{"formula": "Pb2YBiO6 (lead yttrium bismuth oxide)", "sg": "P4/mmm", "case": "in the Pb2ScBiO6 lattice", "xc": "PBE", "calculated energy band gap [eV]": 0.0}